{"formula": "Zr3V2S2Se8", "sg": "#156", "xc": "optB88-vdW", "calculated band gap Eg [eV]": 0.00}